transition-state theory on ωB97M-V//r²SCAN+rVV10 predicts that the reaction O-H* + AlMe3 → O-AlMe2* + CH4 (first ligand exchange) on α-quartz SiO₂(0001) (9.7 geminal silanols nm⁻²) (surface cell area 1.44 nm²) (remark: r2SCAN+rVV10 missed its lab check on barriers) has a log10 of the rate constant of crossing the barrier in s⁻¹ (from the adsorbed state, 300 °C) of 6.2 and a log10 of the rate constant of crossing the barrier in s⁻¹ (from the adsorbed state, 400 °C) of 7.1.